Simulation summary

## HfPt4S2Se8, Br substituting for Se (site 6 of 8) in a sheet, 1 in 16
HSE06 hybrid DFT results
computed ε(lowest unoccupied) − ε(highest occupied): 0.000 eV